First-principles data

HSE06 hybrid DFT gives RbTlZn2Sb2 [P-3m1] a computed band gap of 0.70 eV.